Simulation summary

Compound, Space group, Case, Theory, Remark, Formation enthalpy [eV]
Cu4 Ge2 Hf3, "P-62m, No. 189", "neutral carbon interstitial (C_i), relative to the pure elements, supercell of 27 atoms", optB88-vdW, doubtful: it includes the strain energy of another functional's geometry, 0.8
CsCl-type IrAl, -, "neutral iridium vacancy (VIr), Al-rich environment, 32 atoms per supercell", DFT (PBEsol), -, -0.6
Si2 Ta1 Zr1, "R-3m, No. 166", "neutral zirconium vacancy (VZr), relative to the pure elements, supercell of 28 atoms", DFT (r2SCAN), -, 3.6
C1 Ge3, "P-6m2, No. 187", "neutral germanium vacancy (VGe) (site 3 of 3), Ge-rich environment, 32 atoms per supercell", MACE-MPA-0 (machine-learned potential), -, 0.4
wurtzite-derived beta-CuGaO2, -, "neutral oxygen vacancy (VO) (site 1 of 2), relative to the pure elements, supercell of 32 atoms", DFT (PBEsol), -, 2.7
C1 Ge3 Si4, "P-43m, No. 215", "neutral germanium-on-carbon antisite defect (GeC), relative to the pure elements, supercell of 64 atoms", DFT (PBE), doubtful: it includes the strain energy of another functional's geometry, -1.1
C2 Ge1 Si1, "P3m1, No. 156", "neutral hydrogen interstitial (H_i), relative to the pure elements, supercell of 36 atoms", DFT (r2SCAN), -, 3.3
Cd3 S2 Se1, "P3m1, No. 156", "neutral sulfur vacancy (VS) (site 1 of 4), relative to the pure elements, supercell of 36 atoms", DFT (PBEsol), -, 2.7
Hf1 O8 Ti1 Zr2, "I-4, No. 82", "neutral zirconium vacancy (VZr) (4-fold site), relative to the pure elements, supercell of 24 atoms", DFT (PBEsol), "doubtful: the run may have ended in a false, metastable or unconverged electronic or spin state", 15.2
S3 Se1 Sn1 Ti1, "P3m1, No. 156", "neutral selenium vacancy (VSe), relative to the pure elements, supercell of 24 atoms", MACE-MPA-0+D3(BJ) (machine-learned potential), -, 1.3
Ge4 N8 Si1 Sn1, "C2/m, No. 12", "neutral nitrogen vacancy (VN) (next to 3 Ge and 1 Si), relative to the pure elements, supercell of 28 atoms", DFT (r2SCAN), -, 3.0
Mn1 Rb2 S2, "Ibam, No. 72", "neutral manganese vacancy (VMn), relative to the pure elements, supercell of 30 atoms", DFT (PBE), not the ground state, 1.1